Calculated properties

| Compound | Symmetry | Theory | net magnetization [μ_B/atom] |
|---|---|---|---|
| Rb2PbCl2F4 | I4/mmm | r2SCAN meta-GGA | 0.0 |